At the r²SCAN level, Mg5S4Se [R-3m] shows a mass per unit volume of 3.01 g/cm^3, a ΔE vs. competing phases of 11 meV per atom and a cohesive energy (E_coh) of 3.92 eV/atom.
According to r²SCAN, Ti6Ga2N [P4/mmm] has a mass per unit volume of 5.48 g/cm^3, a ΔE vs. competing phases of 54 meV per atom, a cohesive energy (E_coh) of 5.04 eV/atom and a N(E_F) of 0.80 per eV per atom.
At the r²SCAN level, Mg2O5W [Cmcm] shows a mass per unit volume of 5.42 g/cm^3, a ΔE vs. competing phases of 74 meV per atom and a cohesive energy (E_coh) of 5.86 eV/atom. Experimentally, Mg2O5W (monoclinic) has a density of 5.6 g/cm³.
According to r²SCAN, CoCu8 [I4/mmm] has a mass per unit volume of 9.12 g/cm^3, a ΔE vs. competing phases of 58 meV per atom, a cohesive energy (E_coh) of 3.93 eV/atom and a N(E_F) of 0.33 per eV per atom.